Computed values

LAK on r2SCAN geometries predicts that an O atom (neighbours In at 2.09 Å (which has 5 O), In at 2.17 Å (5 O), In at 2.19 Å (5 O); 2.44 Å from the defect) at an O vacancy (charge +2; the missing O was bonded to 4 In; nearest metals In at 2.3 Å, In at 2.4 Å, In at 2.5 Å, In at 2.6 Å and In at 3.6 Å) in amorphous In-Ga-Zn oxide (In:Ga:Zn = 3:1:1) (remark: such values missed their lab check; a learned potential made the glass) has a quadrupole coupling C_Q of ¹⁷O of 6.33 MHz and a field-gradient asymmetry η of 0.14.
DFT-r2SCAN gives an Ir$_\text{i}$ center in α-gallium nitride (spin magnetic moments of 1 and 0 μB in charge states 0 and -1, respectively) a mass-weighted displacement ΔQ between the charge states (0/-1) of 1.34 amu^½ Å and a largest displacement of an atom between the charge states (0/-1) of 0.13 Å.
scalar-relativistic LDA predicts that an isolated pair of neutral Te and Tl atoms (lowest electronic state found, head-on collision, by centre-of-mass energy) (remark: not checked against measurements) has a distance of closest approach (at 300 eV) of 1.039 Å, a distance of closest approach (at 1000 eV) of 0.779 Å and a distance of closest approach (at 3000 eV) of 0.573 Å.
DFT-HSE06 gives a vacant O lattice site in monoclinic hafnium oxide (P2$_1$/c) (four-coordinate oxygen site, q = 0) (remark: a lower structure may have been missed; this charge state may not be the stable one) a distance from the vacant site to Hf (the 2 nearest Hf) of 2.13 Å, a distance from the vacant site to Hf (the 3rd to 4th nearest Hf) of 2.23 Å, a distance from the vacant site to O (the 2 nearest O) of 2.50 Å and a distance from the vacant site to O (the 3rd nearest O) of 2.58 Å.
DFT-PBEsol predicts that the band of the O-H stretch of weakly hydrogen-bonded OH bonded to two Al (mixed with the O-H stretch of hydrogen-bonded OH bonded to two Al; one mode per cell) at the reacting site after the step O-H* + MoF6 → O-MoF5* + HF on hydroxylated α-Al$_2$O$_3$(0001) with a bridging OH density of 15.3 nm⁻² (computational cell 1.4 nm² in area) (remark: not checked against measurements; the product may have lower forms; rough, from few k-points) has an infrared intensity (per cell, summed over both in-plane directions) of 6.2 km/mol.
transition-state theory on HSE06-D3(BJ)//r2SCAN+rVV10 predicts that the reaction N-H* + SiMe3(OMe) → N-SiMe3* + MeOH (SiMe3(OMe) = methoxytrimethylsilane) on amorphous Si$_3$N$_4$ with 4.3×10¹⁴ cm⁻² NH$_2$ and 4.3×10¹⁴ cm⁻² NH (supercell area 1.16 nm², p$_{gas}$ = 10 Pa) (remark: r2SCAN+rVV10 missed its lab check on sticking probabilities; a higher saddle may lie on the way; its edge-sharing tetrahedra may be unusually reactive; one patch of a glass that a learned potential made; the slab has a lower form) has a Arrhenius activation energy of the reaction from the adsorbed state (250 °C) of 1.28 eV, a log10 of the rate constant of the reaction from the adsorbed state in s⁻¹ (250 °C) of -2.0, a log10 of the reverse rate constant in s⁻¹ (250 °C) of 2.7 and a log10 of the reaction probability per collision (250 °C) of -13.0.
r2SCAN-D4//ωB97X-D3(BJ) gives the gas-phase ion-pair formation e⁻ + TaCl4(OiPr) → TaCl4⁻ + OiPr⁺ (rearranged) + e⁻ (remark: not checked against measurements; a ground state's spin is unsure) a thermochemical threshold energy at 0 K of 8.15 eV.
a mean-field microkinetic model on optB88-vdW//rev-vdW-DF2 (worse than guessing on published processes) gives iridium thermal ALD on Ir(111), metal precursor IrF$_6$, co-reactant 1,3-C6H8 (1,3-cyclohexadiene) (doses: 10 Pa for 2 s then 100 Pa for 10 s, with 5 s purges, chd: 1,3-cyclohexadiene) (remark: this model missed its lab check; no growth of Ir, with solid IrF3 favoured; that may be false, as this functional puts deposition too far uphill) a net Ir growth per cycle (200 °C) of 0.00 atoms/nm², a net Ir growth per cycle (300 °C) of 0.00 atoms/nm² and a net Ir growth per cycle (400 °C) of 0.00 atoms/nm².